Calculated properties

Ti8Ta6Al in R-3, (10-11) surface, 11.8 Å film by HSE06 hybrid DFT (remark: doubtful: it includes the strain energy of another functional's geometry) -> surface energy γ 2.4 J m-2
WTi3Mo2C6 in C2/m, (110) surface, 8.6 Å film by PET-OMat-S (machine-learned potential) -> surface energy γ 1.9 J m-2
(001)-oriented Pd3Cu2 surface in P4/mmm, thickness t = 9.0 Å by HSE06 hybrid DFT (remark: doubtful: it includes the strain energy of another functional's geometry) -> surface energy γ 1.4 J m-2
(100)-oriented ordered Rb0.5Li0.5Br surface in Immm, thickness t = 8.5 Å by vdW-DF3-opt2 (remark: doubtful: it includes the strain energy of another functional's geometry) -> surface energy γ 0.3 J m-2
(110)-oriented Pt5Cu surface in P4/mmm, thickness t = 7.8 Å by r²SCAN+SOC (remark: doubtful: it includes the strain energy of another functional's geometry) -> surface energy γ 2.0 J m-2
(001)-oriented YAgSnTe3 surface in P2_1/m, thickness t = 9.4 Å by PET-OMAD-S (machine-learned potential) -> surface energy γ 0.3 J m-2
(10-10)-oriented Sc6WSb2 surface in P-62m, thickness t = 19.6 Å by optB86b-vdW (remark: doubtful: it includes the strain energy of another functional's geometry) -> surface energy γ 1.2 J m-2
(0001)-oriented CoNi2Al4 surface in R-3m, thickness t = 12.9 Å by MACE-MPA-0 (machine-learned potential) -> surface energy γ 1.6 J m-2